DFT results

Calculations on the reaction [C5H15N2Si]* + Ru(tmm)(CO)3 → [C5H15N2Si]Ru(tmm)(CO)2* + CO (Ru(tmm)(CO)3 = tricarbonyl(trimethylenemethane)ruthenium) at a full inhibitor layer of tris(dimethylamino)(methyl)silane (bound by SiMe(NMe2)3 + H* → SiC5H15N2* + C2H7N; 1.4 per nm²) on a-SiO2 with a surface OH coverage of 4.1 per nm² (cell footprint 1.45 nm²) with r2SCAN+rVV10 (remark: an unconfirmed saddle; one patch of a glass that a learned potential made; the slab has a lower form) yield a Bader charge of the reacting N atom at the transition state of -1.46 e, a Bader charge of the reacting Ru atom at the transition state of 0.86 e and a Bader charge of the reacting C atom at the transition state of 1.11 e.
With LAK ΔSCF on r2SCAN geometries, we obtain for an O atom (neighbours Zn at 2.02 Å (which has 4 O), In at 2.20 Å (6 O), In at 2.23 Å (5 O), In at 2.31 Å (6 O); 2.59 Å from the defect) at an O vacancy holding one H (charge -1; as H on metal; the missing O was bonded to 2 In and 2 Zn; nearest metals In at 2.0 Å, Zn at 2.0 Å, In at 2.5 Å, Zn at 2.8 Å and Ga at 3.6 Å) in amorphous InGaZnO4 (a-InGaZnO4) (remark: not checked against measurements; a learned potential made the glass; it may ionize in a larger cell; metals trap two of the electrons, and in HSE06 such forms are almost never as stable as charge +1; without the cell's charged background, about 0.2 eV higher per unit of positive charge) a core-level O 1s binding-energy shift (relative to its element's mean in the defect-free film) of -0.24 eV.
With DFT-PBEsol, we obtain for the point defect P_i in hexagonal Ru (P6_3/mmc, hexagonal) (remark: not checked against measurements) a formation energy relative to that of P's most stable site of 3.26 eV.
Calculations on the point defect Te_O in monoclinic HfO2 (P2_1/c, monoclinic) (O site, CN = 4 (Hf), d_avg = 2.20 Å, M = 0 μB (q = +4), 1 μB (q = +3)) with DFT-HSE06 (remark: it has rearranged away from the named sites; one charge is never the lowest (negative U); an unsure charge correction) yield a transition level above valence band (+4/+3) of 2.92 eV and a transition level below conduction band (+4/+3) of 2.80 eV.
Calculations on CH3CCHCC adsorbed on Mo(321) with RPBE//rev-vdW-DF2 (remark: the same calculation in rev-vdW-DF2 missed its lab check) yield a formation energy (against CH4(g) and H2(g)) of 5.12 eV.
With B2GP-PLYP-D3(BJ)//ωB97X-D3(BJ), we obtain for the gas-phase ion-pair formation e⁻ + YCl2I → YClI⁺ + Cl⁻ + e⁻ (remark: not checked against measurements) a thermochemical threshold energy at 0 K of 8.24 eV.
Calculations on the reaction HfCl4 → HfCl3* + Cl* on bare CoSi2(111) with the surface stacking sequence Si/Co/Si (cell footprint 1.10 nm²) with rev-vdW-DF2//r2SCAN+rVV10 (remark: r2SCAN+rVV10 missed its lab check on barriers; a higher saddle may lie on the way; an unconfirmed saddle) yield an activation barrier (from the adsorbed state) of -0.01 eV and a transition-state energy (relative to the separated reactants) of -0.80 eV.
With r2SCAN+rVV10, we obtain for WOCl4 adsorbed on a full inhibitor layer of butanethiol (bound by BuSH → C4H9* + S* + ½ H2; 2.7 per nm²) on clean W(110) (cell footprint 1.48 nm²) (remark: the adsorbed precursor is ionized, so this holds only at about one per cell) a shortest distance from the molecule's W to an inhibitor's H of 2.64 Å, a height of the precursor's W above the undisturbed layer's top heavy atom of 1.3 Å and a net Bader charge of the adsorbed molecule of -0.75 e.
Calculations on the aqueous half-reaction [CeF2(H2O)6]²⁺ + e⁻ ⇌ [CeF2(H2O)6]⁺ with ωB97M-V/SMD//B3LYP-D4 with 12 explicit outer waters (remark: the method's mean absolute error on like measurements is 0.19 V) yield a standard reduction potential vs SHE of 1.83 V.
With r2SCAN+rVV10, we obtain for the etch step (*Si)2(*SiCl)Si• + CH3Cl(g) → (*Si)2(*SiCl)SiCl + CH3(g) (the dangling bond taking Cl from CH3Cl) on Cl-terminated Si(100)-(2×1), one Cl per dimer atom (simulation cell with a 1.18 nm² cross-section parallel to the surface) (remark: this method missed its lab check on barriers; semilocal DFT tends to lower or remove radicals' barriers) an activation barrier (from the adsorbed state) of 0.21 eV, a transition-state energy (relative to the separated reactants) of -0.06 eV, a reverse barrier (from the adsorbed products) of 0.61 eV and an overall barrier (largest rise from any state to a later one, desorption included) of 0.21 eV.